DFT results

GFN1-xTB (tight binding) run on zinc-blende SiGe [F-43m] finished: longitudinal wave speed cL in a polycrystal = 5.957 km/s, aggregate shear-wave velocity VS = 3.283 km/s, ΘD (elastic) = 382.2 K
DFT (PBEsol) run on CoAgCu2 [P-6m2] finished: longitudinal wave speed cL in a polycrystal = 4.896 km/s, aggregate shear-wave velocity VS = 2.356 km/s, ΘD (elastic) = 338.7 K
MACE-MPA-0+D3(BJ) (machine-learned potential) run on triclinic Al₃Ga₂InAs₄P₂ [P1, No. 1] finished: longitudinal wave speed cL in a polycrystal = 5.584 km/s, aggregate shear-wave velocity VS = 2.945 km/s, ΘD (elastic) = 346.1 K
DFT (PBEsol) run on Ga2AlInO6 [R3] finished: longitudinal wave speed cL in a polycrystal = 7.238 km/s, aggregate shear-wave velocity VS = 3.871 km/s, ΘD (elastic) = 596.3 K